Computed values

* bare Cu(111), C atom (bonded to H, 2 C and Zr; one of 5 alike) of intact adsorbed ZrCp(NMe2)3, coverage 0.67 per nm²: PBEsol ΔSCF on r2SCAN+rVV10 geometries (remark: its lab check passed, but had no case like this; a charge-transfer final state, so the main line may lie higher) C 1s core-level binding energy (CLBE, Fermi-level reference, aligned to one measured peak) 285.24 eV
* hydroxylated wurtzite ZnO(10-10), with 3.0 terminal OH, 3.0 bridging OH and 3.0 H2O per nm², C atom (in C2H5Zn; bonded to 3 H and C) of the adsorbed product of the step O-H* + ZnEt2 → O-ZnEt* + C2H6, coverage 0.75 per nm²: HSE06 ΔSCF on r2SCAN+rVV10 geometries (remark: its lab check passed, but had no case like this; the product may have lower forms) BE(C 1s) relative to E_vac of the surface prior to adsorption (single-line experimental calibration) 289.47 eV
* adsorbate-free Ge(100) with buckled Ge-Ge dimers in a p(2×2) arrangement, C atom (bonded to H and 2 C; C-C 1.38 to 1.48 Å) of intact adsorbed Pt(MeCp)Me3, coverage 0.78 per nm²: HSE06 ΔSCF on r2SCAN+rVV10 geometries (remark: its lab check passed, but had no case like this; partly dissociated, with a bond stretched by over 18%; at best metastable, as a reacted form is lower; less sure, as electrons probably drifted into a level that the hole pulls down) BE(C 1s) relative to E_vac of the surface prior to adsorption (single-line experimental calibration) 289.27 eV
* α-cristobalite SiO2(101) with 4.9 single silanols per nm², C atom (in C5H7NiO2; bonded to H and 2 C) of the adsorbed product of the step O-H* + Ni(acac)2 → O-Ni(acac)* + Hacac, coverage 0.61 per nm²: HSE06 ΔSCF on r2SCAN+rVV10 geometries (remark: its lab check passed, but had no case like this; the product may have lower forms) BE(C 1s) relative to E_vac of the surface prior to adsorption (single-line experimental calibration) 290.03 eV